Simulation summary

PBEsol run on PtSn4 [P4/nbm], (100) surface, 9.7 Å film finished: surface formation energy = 0.8 J/m2
WC run on VW (100) [Cmmm], d_slab = 4.6 Å (remark: doubtful: it includes the strain energy of another functional's geometry) finished: surface formation energy = 4.0 J/m2
LDA run on LiInSe2 (10-10) [R-3m], d_slab = 5.6 Å (remark: doubtful: it includes the strain energy of another functional's geometry) finished: surface formation energy = 0.7 J/m2
r2SCAN run on PtNi2Cu3 [Cm], (010) surface, 5.2 Å film (remark: doubtful) finished: surface formation energy = 2.0 J/m2
AM05 run on CoNi (010) [Pnma], d_slab = 7.9 Å (remark: doubtful: it includes the strain energy of another functional's geometry) finished: surface formation energy = 2.7 J/m2
PBEsol run on InGaPAs (010) [Pmm2], d_slab = 18.3 Å finished: surface formation energy = 0.7 J/m2
WC run on Au7CuAl2 (100) [I4/mmm], d_slab = 8.3 Å (remark: doubtful: it includes the strain energy of another functional's geometry) finished: surface formation energy = 1.3 J/m2
HSE06 run on WCo (10-10) [R-3m], d_slab = 5.4 Å (remark: doubtful: it includes the strain energy of another functional's geometry) finished: surface formation energy = 2.9 J/m2
r2SCAN run on SrAgBi (110) [F-43m], d_slab = 12.5 Å finished: surface formation energy = 0.6 J/m2
PBEsol+SOC run on GdSi (010) [Pnma], d_slab = 3.8 Å finished: surface formation energy = 1.3 J/m2
PBEsol run on Co2NiCu (100) [I-4m2], d_slab = 3.5 Å finished: surface formation energy = 2.5 J/m2
r2SCAN+SOC run on BaPd2SnSb (100) [P4/nmm], d_slab = 4.7 Å (remark: doubtful: it includes the strain energy of another functional's geometry) finished: surface formation energy = 0.7 J/m2